[one-shot HSE06 on r²SCAN+rVV10 orbitals and geometries] a free-standing (111) film of 5 cation layers cut from polar orthorhombic (Pca21) Hf0.5Zr0.5O2, polar axis c, Hf and Zr in alternate planes, with 2 × (F⁻ added on the positive face and O replaced by F on the negative face) per 45 Å² cell (remark: not checked against measurements): IP − IP_bare (each from the bulk valence band edge and averaged over both faces) = -0.75 eV
[one-shot HSE06 on r²SCAN+rVV10 orbitals and geometries] a free-standing (110) film of 10 cation layers cut from rock salt (Fm-3m) ZnO, 2×2 cell, with 3 H2O taken up on each face per 51 Å² cell (remark: not checked against measurements; sensitive to the arrangement of H): IP − IP_bare (each from the bulk valence band edge and averaged over both faces) = -1.10 eV